Simulation summary

| Compound | Symmetry | Case | Method | Remark | Result |
|---|---|---|---|---|---|
| Ag3Sb | Pmmn | (100) slab, 9.8 Å film | DFT (PBE) | - | average DOS within approximately ±0.2 eV of the Fermi level 0.211 states/eV per atom |
| Ta2WCN2 | Amm2 | (010) slab, 13.2 Å film | r2SCAN meta-GGA | - | average DOS within approximately ±0.2 eV of the Fermi level 0.316 states/eV per atom |
| ordered In0.5Ga0.5Bi | P-4m2 | (001) slab, 4.8 Å film | DFT (PBEsol) | doubtful | average DOS within approximately ±0.2 eV of the Fermi level 0.305 states/eV per atom |
| WGeSi | C2/m | (100) slab, 8.0 Å film | DFT (PBEsol) | - | average DOS within approximately ±0.2 eV of the Fermi level 0.677 states/eV per atom |
| D023 zirconium trialuminide | - | - | DFT (PBE) | - | average DOS within approximately ±0.2 eV of the Fermi level 0.269 states/eV per atom |
| In2GaTe2Se | P3m1 | - | DFT (PBEsol) | - | average DOS within approximately ±0.2 eV of the Fermi level 0.389 states/eV per atom; VRH shear modulus G 19.17 GPa; Hill Young's modulus E_H 51.04 GPa; C11 77.69 GPa; C12 36.95 GPa; C13 39.27 GPa |
| ε-Au3In | - | - | BLYP | - | average DOS within approximately ±0.2 eV of the Fermi level 0.317 states/eV per atom |
| Zr2CN | R-3m | (10-10) slab, 5.6 Å film | r2SCAN meta-GGA | - | average DOS within approximately ±0.2 eV of the Fermi level 0.548 states/eV per atom |
| ordered Ta0.5Nb0.5C | P-6m2 | (11-20) slab, 4.5 Å film | RPBE | - | average DOS within approximately ±0.2 eV of the Fermi level 0.618 states/eV per atom |
| hexagonal close-packed ruthenium | - | (10-10) slab, 14.0 Å film | DFT (PBEsol) | - | average DOS within approximately ±0.2 eV of the Fermi level 1.165 states/eV per atom |
| NiCu2Al3 | P-3m1 | (10-10) slab, 7.1 Å film | revPBE | - | average DOS within approximately ±0.2 eV of the Fermi level 0.363 states/eV per atom |
| fluorite-type CoSi2 | Fm-3m | (110) surface, 5.7 Å film | DFT (PBE) | - | average DOS within approximately ±0.2 eV of the Fermi level 0.484 states/eV per atom |
| orthorhombic tungsten phosphide | - | (100) slab, 11.5 Å film | DFT (PBE) | - | average DOS within approximately ±0.2 eV of the Fermi level 0.487 states/eV per atom |
| SnSi2Ge3 | P3m1 | - | DFT-LDA | - | average DOS within approximately ±0.2 eV of the Fermi level 0.056 states/eV per atom |
| niobium disulfide | R-3m | two-dimensional structure, 3 layers | DFT (PBEsol) | - | average DOS within approximately ±0.2 eV of the Fermi level 0.572 states/eV per atom |
| Mn2SbBi | P-6m2 | (11-20) surface, 8.4 Å film | DFT (PBE) | - | average DOS within approximately ±0.2 eV of the Fermi level 0.616 states/eV per atom; spin polarization ratio near the Fermi energy -4.25 %; largest on-site spin moment 3.538 μB |
| ordered PdSi0.5Ge0.5 | Pmc21 | (010) slab, 6.2 Å film | DFT-LDA | - | average DOS within approximately ±0.2 eV of the Fermi level 0.434 states/eV per atom |
| VTiCN | R3m | (11-20) slab, 8.8 Å film | DFT (PBEsol) | - | average DOS within approximately ±0.2 eV of the Fermi level 0.415 states/eV per atom |
| pyrite-type gold diantimonide | - | (001) slab, 13.6 Å film | DFT (PBEsol) | - | average DOS within approximately ±0.2 eV of the Fermi level 0.397 states/eV per atom |
| TiPdSi2 | Pmc21 | (010) slab, 14.3 Å film | optB88-vdW | - | average DOS within approximately ±0.2 eV of the Fermi level 0.583 states/eV per atom |
| Si3C | Pmn21 | - | r2SCAN meta-GGA | - | average DOS within approximately ±0.2 eV of the Fermi level 0.090 states/eV per atom |
| 3R-niobium diselenide | - | - | DFT-LDA | - | average DOS within approximately ±0.2 eV of the Fermi level 0.892 states/eV per atom; mean magnitude of the group velocity on the Fermi surface 2.574 10⁵ m/s |
| β-SrSi2 | I41/amd | (110) surface, 4.7 Å film | DFT (PBEsol) | - | average DOS within approximately ±0.2 eV of the Fermi level 0.357 states/eV per atom |
| Sr2AgO4 | I4/mmm | (001) surface, 18.7 Å film | AM05 | doubtful | average DOS within approximately ±0.2 eV of the Fermi level 0.218 states/eV per atom |